Within transition-state theory on rev-vdW-DF2//r2SCAN+rVV10, the reaction Ru(tmm)(CO)3 → Ru(tmm)(CO)2* + CO (Ru(tmm)(CO)3 = tricarbonyl(trimethylenemethane)ruthenium) on a-SiO2 surface covered with fluorine at 4.1 atoms/nm² (lateral cell area 1.45 nm², under 10 Pa of gas) (remark: this method missed its lab check on sticking probabilities; a lower path may exist; one patch of a glass that a learned potential made; the slab has a lower form) is found to have an Arrhenius E_a of the reaction from the adsorbed state at 250 °C of 2.05 eV, a log10[k(250 °C)/s⁻¹] for the adsorbed precursor state reacting of -6.0, a log10(k_rev/s⁻¹) at 250 °C of 9.6 and a log10 of the reactive sticking probability at 250 °C of -18.8.
Within HSE06-D3(BJ)//r2SCAN+rVV10, the reaction Y* + 3 F* + PMe3(g) → Y vacancy + YF3(PMe3)(g) at a top Y atom (originally bonded to 8 F) on (010) YF3 (simulation cell with a 1.66 nm² cross-section parallel to the surface) (remark: not checked against measurements) is found to have an overall reaction energy per atom removed of 4.70 eV.
the gas-phase reaction NbHF4 → NbF4 + H was studied in a collision-limit estimate on PBE0-D3(BJ) (remark: not checked against measurements), where its log₁₀ of the upper-bound high-pressure-limit rate coefficient in s⁻¹ at 200 °C equals -7.7, its log₁₀ of the upper-bound high-pressure-limit rate coefficient in s⁻¹ at 300 °C equals -3.4 and its log₁₀ of the upper-bound high-pressure-limit rate coefficient in s⁻¹ at 400 °C equals -0.4.
Within ωB97X-D3(BJ), gaseous WF5(NHtBu)⁺ (doublet, cation of: (tert-butylamido)pentafluorotungsten) (remark: the ion is at best metastable) is found to have a zero-point energy of 4.104 eV.
diffusion of the Al self-interstitial in bulk θ-CuAl2 was studied in rev-vdW-DF2 (remark: the same calculation in r2SCAN missed its lab check; the defect's lowest form includes an antisite, and might come apart), where its migration activation energy equals 0.77 eV.
Within LAK on r2SCAN geometries, a Zn atom (neighbours O at 1.89, 1.89 and 1.91 Å; H at 1.86 Å; nearest metal Zn at 3.04 Å; 1.86 Å from the defect) at an O vacancy holding two H (charge +1; as H2; the missing O was bonded to 2 In, 1 Ga and 1 Zn; nearest metals Zn at 2.3 Å, In at 2.3 Å, In at 2.5 Å, Ga at 2.5 Å and In at 3.3 Å) in amorphous In-Ga-Zn oxide (In:Ga:Zn = 1:2:1) (remark: a learned potential made the glass; this form is never the stable one in HSE06) is found to have a s-orbital spin population in the atom's PAW sphere of 0.012 electrons, a l = 1 projected spin population in the atom's PAW augmentation sphere of 0.030 electrons and a local d spin magnetization in the PAW sphere of 0.014 electrons.
gaseous SeCl(NMe2) (name: chloro(dimethylamido)selenium) was studied in ωB97X-D3(BJ), where its zero-point energy equals 2.304 eV.
An O atom (bonded to 1 In and 2 Ga; 3.54 Å from the defect) at interstitial H (charge -1; as a hydroxyl; nearest metals Ga at 2.4 Å, Zn at 2.8 Å, In at 2.9 Å, Ga at 3.0 Å and Ga at 3.2 Å) in low-density non-crystalline InGaZnO4 (mass density 5.24 g/cm³) was studied in r2SCAN (remark: such values missed their lab check; a learned potential made the glass; it may ionize in a larger cell; metals trap two of the electrons, and in HSE06 such forms are almost never as stable as charge +1; includes a lasting rearrangement of the glass), where its ¹⁷O quadrupole coupling C_Q (eQV_zz/h) equals 5.40 MHz and its electric-field-gradient (EFG) asymmetry η equals 0.30.
Within PBEsol on r2SCAN geometries, Mo impurity in NiSi in Pnma, No. 62 (rich limits from the elemental reference phases or the onset of spontaneous vacancy formation, neglecting secondary compound phases) (remark: the same calculation in r2SCAN missed its lab check) is found to have an equilibrium activation energy for diffusion by the Ni vacancy mechanism, relative to its most stable site (Ni-rich limit) of 3.95 eV and an equilibrium E_a for Ni-vacancy-assisted diffusion from the ground-state site, Si-rich of 2.77 eV.
Within PBEsol, an In–vacancy defect pair (In_La–Va_La) in hexagonal La2O3 (at the energy minimum of the migration path) (remark: a rival form or path lies close; not checked against measurements) is found to have a ΔV_rel (q = -3, E_F = E_V) of 4.9 Å^3 and an Ω_rel for q = -3 with E_F at the conduction-band minimum of 3.9 Å^3.
Within detailed balance with unit sticking on rev-vdW-DF2, Al-terminated Al3Ti(110) slab with adsorbed cyclo[CH2CH2CH2CH2CH2] (remark: this method missed its lab check on binding energies) is found to have a log10(k_des/s⁻¹) at 200 °C of 11.9, a log10(k_des/s⁻¹) at 300 °C of 12.5 and a log10(k_des/s⁻¹) at 400 °C of 12.9.
The reaction O-H* + Hf(NMe2)4 → O-Hf(NMe2)3* + HNMe2 (with further changes of bonds; Hf(NMe2)4 = tetrakis(dimethylamido)hafnium) on 4H-SiC(0001) with each outermost Si atom capped by a single OH (cell footprint 0.98 nm²) was studied in r2SCAN+rVV10 (remark: includes a surface proton's move; on the hexagonally stacked one of this polytype's two terraces; other bonds change too), where its bond distance of the new Hf-O bond in the final state equals 2.29 Å.
Within B2GP-PLYP-D3(BJ)//ωB97X-D3(BJ), the gas-phase dissociative ionization e⁻ + Co(CO) → Co⁺ + CO + 2 e⁻ (remark: not checked against measurements) is found to have a 0 K thermochemical limit for the reaction of 8.42 eV.
the gas-phase reaction cyclo[C(CH2CH3)(SiCl3)CHCHCHCH] → cyclo[C(SiCl3)CHCHCHCH] + C2H5 was studied in r2SCAN-D4//PBE0-D3(BJ), where its ΔH_rxn at 298 K equals 256.7 kJ/mol.
a free-standing (101) film of 8 cation layers cut from polar orthorhombic (Pca21) HfO2 (polar axis c, with 1 × (O replaced by N on the positive face and O replaced by F on the negative face) per 36 Å² cell) was studied in r2SCAN+rVV10 (remark: not checked against measurements), where its surface stress f_xx (x along the 5.01 Å cell edge, tensile > 0) equals -1.07 N/m, its surface stress perpendicular to the 5.01 Å cell edge (tensile positive) equals 3.90 N/m and its magnitude of the surface shear stress along the 5.01 Å cell edge equals 0.57 N/m.
Within transition-state theory on r2SCAN+rVV10, tetrakis(dimethylamido)hafnium adsorbed on a full inhibitor layer of 1-hexyne (bound by BuCCH → C6H9* + ½ H2; 6.1 per nm²), less one molecule per cell, on bare copper(111) (lateral cell area 1.48 nm², under 10 Pa of gas) (remark: not checked against measurements; the reference layer relaxed to a lower form; with estimated vibrations) is found to have a log10 of the equilibrium fractional coverage of the molecular (non-dissociated) precursor state at 250 °C, ignoring its reactions of -8.4.